Simulation summary

At the PBEsol (partly with r2SCAN force constants) + T-matrix and Boltzmann transport level, Mg on C's site in 4H-SiC [P63mc] (4H polytype, quasi-cubic (k) C site, neutral, Mg relaxed off the site, like an interstitial beside a vacancy, 1e20 defects/cm³, 300 K, relaxation-time approximation) (remark: the same calculation in r2SCAN missed its lab check; from a small supercell, whose images affect the defect strongly) shows a phonon frequency at 50% cumulative lattice thermal conductivity of 2.3 THz and a phonon mean free path at 50% cumulative thermal conductivity of 2400 nm. According to r2SCAN + T-matrix and Boltzmann transport, a zirconium-on-aluminum substitution in 2H-AlN (defect charge +1, conc. 1E20 cm-3, temp. 300 K, relaxation-time approx., w/o free-carrier scattering) (remark: this method missed its lab check on dopants that give free carriers; the defect's scattering is probably a little low) has a phonon frequency at 50% cumulative lattice thermal conductivity of 5.0 THz and a phonon mean free path at 50% cumulative thermal conductivity of 100 nm. At the PBEsol (partly with r2SCAN force constants) + T-matrix and Boltzmann transport level, a titanium-on-boron substitution in zinc blende BP [F$\bar{4}$3m] (charge state +1, off-center Ti, free-carrier scattering neglected, defect concentration 1×10²⁰ cm⁻³, 300 K, RTA) (remark: the same calculation in r2SCAN missed its lab check on dopants that give free carriers; from a small supercell, whose images affect the defect strongly) shows a phonon frequency at 50% cumulative lattice thermal conductivity of 2.6 THz and a phonon mean free path at 50% cumulative thermal conductivity of 940 nm. According to PBEsol (partly with r2SCAN force constants) + T-matrix and Boltzmann transport, a phosphorus-on-gallium substitution in alpha-Ga$_{2}$O$_{3}$ (defect charge +2, conc. 1E20 cm-3, temp. 300 K, relaxation-time approx., w/o free-carrier scattering) (remark: the same calculation in r2SCAN missed its lab check on dopants that give free carriers; the defect's scattering is probably a little low) has a phonon frequency at 50% cumulative lattice thermal conductivity of 2.4 THz and a phonon mean free path at 50% cumulative thermal conductivity of 66 nm. According to r2SCAN + T-matrix and Boltzmann transport, Zn on B's site in BN [F-43m] (charge +1, 2 unpaired electrons, no free-carrier scattering, 1e20 defects/cm³, 300 K, relaxation-time approximation) (remark: this method missed its lab check on dopants that give free carriers; the defect's scattering is probably a little low; leaves out scattering by the defect's spin or reorientation; rough, as its spin state depends on the k-points; sensitive to a small gap between the defect's levels) has a phonon frequency at 50% cumulative lattice thermal conductivity of 11 THz and a phonon mean free path at 50% cumulative thermal conductivity of 84 nm. According to r2SCAN + T-matrix and Boltzmann transport, S on O's site in alpha-Al2O3 [R-3c] (neutral, 1e20 defects/cm³, 300 K, relaxation-time approximation) (remark: this method missed its lab check) has a phonon frequency at 50% cumulative lattice thermal conductivity of 4.3 THz and a phonon mean free path at 50% cumulative thermal conductivity of 65 nm. According to r2SCAN + T-matrix and Boltzmann transport, a gadolinium-on-magnesium substitution in cubic MgO [Fm$\bar{3}$m] (defect charge +1, conc. 1E20 cm-3, temp. 300 K, relaxation-time approx., w/o free-carrier scattering) (remark: this method missed its lab check on dopants that give free carriers; the defect's scattering is probably a little low) has a phonon frequency at 50% cumulative lattice thermal conductivity of 6.6 THz and a phonon mean free path at 50% cumulative thermal conductivity of 21 nm. According to PBEsol (partly with r2SCAN force constants) + T-matrix and Boltzmann transport, interstitial copper in cubic GaAs (defect charge +1, conc. 1E20 cm-3, temp. 300 K, relaxation-time approx., w/o free-carrier scattering) (remark: the same calculation in r2SCAN missed its lab check on dopants that give free carriers; the defect's scattering is probably a little low; rough, as an atom is too loosely held to be harmonic; rough, as it relaxed to another structure than r2SCAN's; that move may be an artifact of one k-point) has a phonon frequency at 50% cumulative lattice thermal conductivity of 1.7 THz and a phonon mean free path at 50% cumulative thermal conductivity of 82 nm.